Computed values

## monoclinic InSbSe (Cm)
DFT-HSE06 results
electronic dielectric constant: 11.4
index of refraction (n): 3.38
birefringence: 0.472
sub-bandgap reflectance: 0.295
high-frequency polarizability α_∞: 16.4 Å³ per formula unit

## β-tin tetraborate
DFT-r2SCAN results
remark: signs depend on the cell's orientation
lattice-mediated part of the Pockels coefficient r33: 6.51 pm/V
lattice-mediated part of the Pockels coefficient r42: 5.53 pm/V
lattice-mediated part of the Pockels coefficient r13: 3.80 pm/V
lattice-mediated part of the Pockels coefficient r51: 1.83 pm/V
lattice-mediated part of the Pockels coefficient r23: 0.23 pm/V